DFT results

formula  theory  compression modulus [GPa]  measured
NiAs-type AlP  GGA-PBEsol  110  AlP (F-43m): bulk modulus 95 GPa